First-principles data

When Sb₂SnSe₅ in P1 is calculated with HSE06+D3(BJ), the theoretical smallest valence-to-conduction band gap at the same k-point is 2.290 eV.

When MgZn4SSe4 in I-4m2 (-2% uniaxial strain along [001]) is calculated with HSE06, the theoretical smallest valence-to-conduction band gap at the same k-point is 2.674 eV, the ΔE vs. the undeformed cell is 1.345 meV per atom and the longitudinal stress in uniaxial tension (+) or compression (−) is -0.908 GPa.

When ordered Sc₀.₅Al₀.₅N in P3m1 is calculated with HSE06, the theoretical smallest valence-to-conduction band gap at the same k-point is 4.311 eV.

In the lab, MgSiO3 (enstatite, Pbca) shows a band gap of 8.8 eV (300 K, normal-incidence specular reflectance). When magnesium metasilicate in R32 is calculated with GW (G0W0 from HSE06), the theoretical smallest valence-to-conduction band gap at the same k-point is 8.928 eV.

We ran HSE06 on Ag₂PbBr₄ in C2/m (+0.75% isotropic strain within the (010) plane) and found that its theoretical smallest valence-to-conduction band gap at the same k-point is 3.632 eV.

We ran evGW0@r2SCAN on ordered PbS₀.₇₅Te₀.₂₅ in C2/m and found that its theoretical smallest valence-to-conduction band gap at the same k-point is 0.894 eV.

We ran HSE06 on Al3N2P in Imm2 (+1.6% biaxial strain in the (001) plane, other dimensions held) and found that its theoretical smallest valence-to-conduction band gap at the same k-point is 0.659 eV.

We ran HSE06 on Pb2CdSn3Se6 in C2/m (on the lattice of Pb2CdSn3S6) and found that its theoretical smallest valence-to-conduction band gap at the same k-point is 0.390 eV.

When cubic double perovskite strontium aluminum niobate (+2% isotropic strain within the (111) plane) is calculated with r2SCAN, the theoretical smallest valence-to-conduction band gap at the same k-point is 3.278 eV.

We ran HSE06 on Al7P2As3Sb2 in R3m and found that its theoretical smallest valence-to-conduction band gap at the same k-point is 1.247 eV.

When K₂AuH₅ in I4mm is calculated with CAM-B3LYP, the theoretical smallest valence-to-conduction band gap at the same k-point is 5.433 eV.

We ran HISS on CaTl₂I₄ in C2/m (-2.4% [010] uniaxial strain) and found that its theoretical smallest valence-to-conduction band gap at the same k-point is 3.770 eV.

When 2H delafossite YCuO₂ is calculated with HSE06, the theoretical smallest valence-to-conduction band gap at the same k-point is 4.224 eV.

We ran TASK on NaLi₃TiS₄ in P-43m and found that its theoretical smallest valence-to-conduction band gap at the same k-point is 3.623 eV.

We ran rev-vdW-DF2 on 1T-hafnium(IV) sulfide in P-3m1 (+2% [1-100] uniaxial strain) and found that its theoretical smallest valence-to-conduction band gap at the same k-point is 1.704 eV.

When InGaTe₃ in Cmc2₁ is calculated with DD-r2SCANH, the theoretical smallest valence-to-conduction band gap at the same k-point is 1.342 eV.